Computed values

PtZrSSe3, 2D form, biaxially strained in plane by +0.75%
functional: DFT (PBEsol)
energy difference ΔE with respect to the unstrained lattice: 1.049 meV per atom
average in-plane stress σ_2D (+ tensile, − compressive): 0.641 N/m